DFT results

With HSE06, we obtain for a (0001)-oriented SnSb2Te4 surface in #166 (terminated by Te over Sb, from the bulk band edges) an ionization energy of 4.67 eV.